DFT results

At the r²SCAN + spin-orbit coupling level, orthorhombic BeGeN2 [Pna21] shows a valence-band spin splitting of 0.00 meV and a spin-splitting energy ΔE (CB) of 0.00 meV.
At the r²SCAN + spin-orbit coupling level, dehydrated K-natrolite (Al2K2O10Si3) shows a valence-band spin splitting of 0.00 meV and a spin-splitting energy ΔE (CB) of 0.00 meV.
According to r²SCAN + spin-orbit coupling, Na3CuTi2S6 [C2/m] has a valence-band spin splitting of 0.00 meV, a spin-splitting parameter α of the valence band of 0.00 eV Å, a spin-splitting energy ΔE (CB) of 0.00 meV and a coefficient α of the linear-in-k spin splitting in the conduction band of 0.00 eV Å.
At the r²SCAN + spin-orbit coupling level, rhombohedral B2Br8KTl [R-3] shows a valence-band spin splitting of 0.00 meV, a spin-splitting parameter α of the valence band of 0.00 eV Å, a spin-splitting energy ΔE (CB) of 0.00 meV and a coefficient α of the linear-in-k spin splitting in the conduction band of 0.00 eV Å.
At the r²SCAN + spin-orbit coupling level, rhombohedral LaNaSe2 [R-3m] shows a valence-band spin splitting of 0.00 meV, a spin-splitting parameter α of the valence band of 0.00 eV Å, a spin-splitting energy ΔE (CB) of 0.00 meV and a coefficient α of the linear-in-k spin splitting in the conduction band of 0.00 eV Å.
At the r²SCAN + spin-orbit coupling level, monoclinic Rb3BO3 (rubidium orthoborate) [P21/c] shows a valence-band spin splitting of 0.00 meV, a spin-splitting parameter α of the valence band of 0.00 eV Å, a spin-splitting energy ΔE (CB) of 0.00 meV and a coefficient α of the linear-in-k spin splitting in the conduction band of 0.00 eV Å.
According to r²SCAN + spin-orbit coupling, RhSbBr6 [C2] has a valence-band spin splitting of 15 meV, a spin-splitting parameter α of the valence band of 0.17 eV Å, a spin-splitting energy ΔE (CB) of 8 meV and a coefficient α of the linear-in-k spin splitting in the conduction band of 0.09 eV Å.
According to r²SCAN + spin-orbit coupling, orthorhombic CeMgS5Sr2 [Cmc21] has a valence-band spin splitting of 0.00 meV and a spin-splitting energy ΔE (CB) of 7 meV.